DFT results

According to r²SCAN, the rhombohedral TaNi<sub>4</sub>Be(11-23) surface (R3m) (spin-restricted) has a specific surface energy of 2.70 J/m^2. According to r²SCAN+rVV10, the rhombohedral CaUO<sub>4</sub>(01-12) surface has a specific surface energy of 0.92 J/m^2. At the GGA-PBEsol level, the (11-1) surface of La4Au9Ga24 (C2/m) shows a specific surface energy of 0.85 J/m^2. According to r²SCAN, the monoclinic Zr<sub>2</sub>GeO<sub>6</sub>(011) surface (C2/c) has a specific surface energy of 1.33 J/m^2. At the r²SCAN level, the hexagonal ZnMoN<sub>2</sub>(10-10) surface (P6<sub>3</sub>mc) shows a specific surface energy of 2.05 J/m^2. According to r²SCAN, the rhombohedral YSc<sub>3</sub>C<sub>3</sub>(21-31) surface (R3c) (remark: may be polar) has a specific surface energy of 1.75 J/m^2. According to r²SCAN, the monoclinic Na<sub>8</sub>Ta<sub>9</sub>N<sub>18</sub>(31-2) surface (C2/m) has a specific surface energy of 0.73 J/m^2. According to r²SCAN, the tetragonal TaCuGa<sub>2</sub>(111) surface (P4/mmm) has a specific surface energy of 1.56 J/m^2. At the r²SCAN level, the tetragonal TlBa<sub>4</sub>InTa<sub>2</sub>O<sub>12</sub>(001) surface (P4/m) shows a specific surface energy of 1.06 J/m^2. According to GGA-PBEsol, the (1-10) surface of K2Mo2O7 (P-1) has a specific surface energy of 0.24 J/m^2. At the r²SCAN level, the trigonal BaSrSiO<sub>4</sub>(01-12) surface (P3) shows a specific surface energy of 0.85 J/m^2. According to r²SCAN, the triclinic SrCaYTaO<sub>6</sub>(1-10) surface (P-1) has a specific surface energy of 1.23 J/m^2. At the r²SCAN+rVV10 level, the tetragonal TiZnSb<sub>2</sub>(101) surface (I-42d) (remark: may be polar) shows a specific surface energy of 0.30 J/m^2. According to r²SCAN, the tetragonal VP<sub>2</sub>(101) surface (I4/mcm) has a specific surface energy of 1.28 J/m^2. According to r²SCAN, the (11-20) surface of Au5Al6O12 (P-62m) has a specific surface energy of 1.06 J/m^2. According to r²SCAN, the orthorhombic Lu<sub>2</sub>Hf<sub>3</sub>(010) surface (Cmme) has a specific surface energy of 0.84 J/m^2.